MgRuN2 [R3m], neutral hydrogen interstitial defect, 28-site supercell, all Δμ = 0 relative to the elemental phases by SevenNet-0 (machine-learned potential) -> E_f -0.7 eV